Within AM05, SnAu$_{2}$Ag (Cmc2$_{1}$) (remark: doubtful: it includes the strain energy of another functional's geometry) is found to have an Au$_{3}$Sn–Ag$_{3}$Sn mixing energy (Cmcm endmembers as reference) of -22.34 meV/atom. GeBiTe$_{3}$ (C2/m) was studied in PBEsol, where its E$_{form}$ equals -0.10 eV atom⁻¹. Within rev-vdW-DF2, LuH$_{2}$Br (R$\bar{3}$m) is found to have an electron effective mass m* of 0.61 mₑ. Within r²SCAN, Ni at the Co position in Al$_{5}$CoSc$_{3}$ (Amm2) (1 in 4) is found to have a unit-cell parameter a of 4.246 angstrom, a length of lattice vector b of 11.81 angstrom, a c-axis lattice parameter of 6.307 angstrom, a mean dopant–neighbour distance over the 6 closest atoms of 2.431 angstrom and a relative variation of the volume per atom of 0.027 %. Within rVV10, VTe$_{5}$ (Cmcm) is found to have a net magnetic moment μ of 0.17 μB per atom. SnNb$_{2}$Ti (P4$_{2}$/mmc) was studied in LDA, where its density of states within about 0.4 eV of the Fermi energy equals 1.249 states/eV per atom. A (100) thin film of NbNaK$_{2}$Se$_{4}$ (about 12 Å thick (on the ordered crystal's own axes)) was studied in PBEsol, where its electron affinity (EA) equals 4.00 eV. Within r²SCAN, P at the N position (site 5 of 8) in In$_{3}$Sc$_{4}$YN$_{8}$ (Pm) (1 in 16) is found to have a unit-cell parameter a of 5.736 angstrom, a length of lattice vector b of 3.310 angstrom, a c-axis lattice parameter of 10.92 angstrom, a mean dopant–neighbour distance over the 6 closest atoms of 2.475 angstrom and a relative variation of the volume per atom of 4.110 %.